Q: What does r²SCAN+rVV10 give for a Pca2_1 ZrO2 (011) slab in vacuum (8 cation layers) (bulk P along [001], HF surface density of 3 per 38 Å² on each of the two faces) (remark: not checked against measurements; includes the effect of the field from its faces' net charge; rough, as the bare film leaves this phase)?
A: The ΔE per adsorbed HF with respect to the clean film (negative when adsorption is favored) is -1.777 eV.

Task: estimate the PBEsol on r²SCAN+rVV10 geometries result for a free-standing (001) film of 6 cation layers cut from polar orthorhombic (Pca21) HfO2 (polar axis c, at -3% biaxial strain, with 1 × (OH⁻ added on the positive face and H⁺ added on the negative face) per 25 Å² cell) (remark: not checked against measurements; rough, as the bare film leaves this phase).
Answer: H2O uptake energy of the bare film, normalised to the number of charge pairs placed on its faces (negative if favourable) -0.801 eV

Q: What does PBEsol on r²SCAN+rVV10 geometries give for a slab model of the tetragonal Hf0.5Zr0.5O2 (112) surface (P42/nmc, free-standing, 8 cation layers) (3.6 × 3.6 × 5.2 Å cell setting, Hf/Zr ordered in alternate layers, 1 O removed per 37 Å² of each surface and 2 Cl added per atom removed) (remark: not checked against measurements; the film left that phase as it relaxed, and what it became depends on the search; rough, as the bare film leaves this phase)?
A: The reaction energy ΔE_r of the pristine film with HCl, releasing H2O, per O replaced by 2 Cl (negative if favourable) is -2.414 eV.